Computed values

Sr₂AuAs [Fm-3m], at the lattice parameters of Ca₂AuAs
functional: HSE
calculated minimum direct energy gap: 1.139 eV